First-principles data

compound & system & theory & remark & Voronoi atomic spin population ρ [electrons] \\
\hline
monoclinic hafnium oxide & Sc$_{Hf}$–N$_{O}$, charge -1, spin 1/2, on the O site with 4 Hf at a mean 2.20 Å, about C1 symmetry, nucleus: Hf with 6 O at 2.03 to 2.29 Å and 1 N at 2.13 Å, 2.13 Å from the atom with the most spin & r2SCAN on HSE06 geometries & this charge is never the stable one & -0.006 \\